First-principles data

crystal & system & functional & remark & effective correlation energy U (charge -1) [eV] \\
\hline
extra O atom at an interstitial site near the amorphous Al$_2$O$_3$/amorphous InGaZnO$_4$ interface & 2.3 Å into the amorphous Al2O3 from interface 1, bonded to 1 Al + 1 In + 1 O at charge +1, bonded to 2 Al + 1 In at charge -2 & HISS & one site in one model; includes a wider rearrangement of the stack; the defect moves or rebonds away from this site; not converged with the cell's size; its depth differs with its charge; the same calculation in HSE06 missed its lab check & -0.59 \\